formula	system	method	remark	result
monoclinic zirconia	C–Ga complex (C_O–Ga_Zr), charge +3, at a 3-fold site of O, C1 symmetry, local vibrational mode: the highest of 3, an asymmetric O-C-O stretch	HSE06 at r2SCAN's lattice	its lab check passed, but had no case like this	harmonic frequency ω 1504 cm-1
additional C atom in a-TiN	in one cell, at the most stable site, with nearby atoms Ti 2.00, Ti 2.11, Ti 2.12, Ti 2.16, Ti 2.51 Å away	r²SCAN	a most stable site has a host atom moved to another place, and a lower one may have been missed; a learned potential made the glass	C Bader charge -1.82 e; approximate partial molar volume of carbon (per atom) 4.1 Å³; maximum host-atom displacement d_max (found for nitrogen) 4.19 Å
gallium phosphide	N–Si complex (N_P–Si_Ga), charge 0, spin 1/2, about Cs symmetry, nucleus: N with 1 Si at 1.83 Å and 3 Ga at 2.12 to 2.14 Å, part of the defect, 1.83 Å from the atom with the most spin	HSE	probably depends on the cell's size	integrated p spin density inside the atomic PAW sphere -0.008 electrons
a-InGaO (In:Ga = 1:5)	O atom (bonded to 3 Ga; 3.65 Å from the defect) at interstitial H (charge +1; as a hydroxyl; nearest metals Ga at 2.3 Å, Ga at 2.5 Å, Ga at 2.5 Å, Ga at 2.7 Å and Ga at 3.2 Å)	LAK on r2SCAN geometries	such values missed their lab check; a learned potential made the glass	¹⁷O quadrupole coupling constant (C_Q) 5.18 MHz
antipolar Pbca-Hf0.5Zr0.5O2 with 12.5% of the host cations replaced by gadolinium and 3.12% of the oxygen sites left vacant to compensate	clamped to the polar phase's (111) plane at 0% biaxial strain, in its own lowest orientation, one quasi-random Hf14Zr14Gd4O62 cell	r2SCAN+rVV10	-	mean Gd charge state from Bader partitioning, positive for electron loss 2.21 e; mean Hf charge state from Bader partitioning, positive for electron loss 2.72 e; mean Zr charge state from Bader partitioning, positive for electron loss 2.68 e; mean O charge state from Bader partitioning, positive for electron loss -1.36 e
aqueous [WO(C2O4)3]²⁻	pentagonal bipyramidal, singlet, ligand bound by 6 carboxyl O; ligand, in any protonation state: oxalate	ωB97M-V/SMD//B3LYP-D4 with no outer waters	-	lowest W–O(carboxyl) Wiberg bond index 0.40; highest W–O(carboxyl) Wiberg bond order 0.57; Wiberg bond index between tungsten and the oxo oxygen 1.91
aluminum nitride	Sc–vacancy complex (Sc_Al–v_N), charge +3	r²SCAN	such values missed their lab check, which had only other elements	average change in aluminum 2p binding energy from its perfect-crystal value for 2 atoms 2.8 Å from the defect center (initial-state approximation) 2.12 eV; initial-state ΔBE(Al 2p) vs. defect-free crystal (single atom at r = 3.0 Å from defect center) 1.75 eV; average change in aluminum 2p binding energy from its perfect-crystal value for 2 atoms 3.3 Å from the defect center (initial-state approximation) 1.15 eV
SiF2 adsorbed on Pt(111)	-	detailed balance with unit sticking on RPBE//rev-vdW-DF2	the same calculation in rev-vdW-DF2 missed its lab check on binding energies	base-10 logarithm of the desorption rate constant in s⁻¹ at 200 °C -11.4; base-10 logarithm of the desorption rate constant in s⁻¹ at 300 °C -6.5; base-10 logarithm of the desorption rate constant in s⁻¹ at 400 °C -3.1